First-principles data

## wurtzite ZnO in P63mc, vacancy of O, charge 0
r2SCAN results
remark: such values missed their lab check
initial-state O 1s binding-energy shift from the perfect crystal (mean over 6 atoms 3.1 Å from the defect's centre): 0.02 eV
initial-state O 1s binding-energy shift from the perfect crystal (mean over 6 atoms 3.2 Å from the defect's centre): 0.01 eV
initial-state O 1s binding-energy shift from the perfect crystal (one atom 5.2 Å from the defect's centre, the lower in value of 2 sorts there): -0.03 eV
initial-state O 1s binding-energy shift from the perfect crystal (one atom 5.2 Å from the defect's centre, the higher in value of 2 sorts there): 0.04 eV

## monoclinic HfO2, Sn-for-Hf substitution, net charge 0 e
r2SCAN results
remark: such values missed their lab check
initial-state O 1s binding-energy shift from the perfect crystal (one atom 3.6 Å from the defect's centre): 0.00 eV